Calculated properties

polar orthorhombic (Pca21) ZrO2 with La on 6.25% of the cation sites and compensating vacancies on 1.56% of the O sites, (001) film at +2% biaxial strain, one quasi-random Zr30La2O63 cell, uniform polarization reversal through the tetragonal structure / HSE06 on r²SCAN+rVV10 geometries / calculated band gap (at the transition state): 5.0 eV
anatase titanium dioxide, Ar at an interstitial site (Arᵢ), most stable configuration on the diffusion path / GGA-PBEsol (remark: a rival form or path lies close; not checked against measurements) / lowest eigenvalue of the elastic dipole tensor in charge state 0 (positive for lattice expansion): 10.3 eV / intermediate principal elastic dipole component, charge 0 (sign convention: positive = expansive): 10.7 eV / largest principal value of the elastic dipole tensor in charge state 0 (positive for lattice expansion): 13.5 eV
zinc blende SiGe, substitutional Nb on the Si site (Nb_Si), an ordered alloy, charge -1, spin 1, about Td symmetry, nucleus: Ge with 3 Si at 2.38 Å and 1 Nb at 2.53 Å, 2.53 Å from the atom with the most spin, mean of 4 alike / PBEsol on HSE06 geometries / ∫(ρ↑ − ρ↓) dV over the atom's Voronoi cell: 0.042 electrons
β-silicon nitride, Ti–P defect pair (Ti_Si–P_Si), charge +1, atom: N with 1 P at 1.62 Å, 1 Si at 1.75 Å and 1 Ti at 1.94 Å, 1.6 Å from the defect / HSE06 ΔSCF on r²SCAN geometries (remark: such values missed their lab check) / N 1s binding energy shift with respect to the corresponding site in the pristine bulk: 0.71 eV / N 1s core-level shift with respect to the site-averaged pristine bulk value: 0.81 eV